a wurtz-stannite Cu2MgSiS4(010)/tetragonal CdZnTe2(100) [zincblende (110)] stack was studied in r²SCAN+rVV10, where its work of separation equals 0.49 J/m², its shortest distance across equals 2.63 Å and its interface dipole equals 0.00 eV.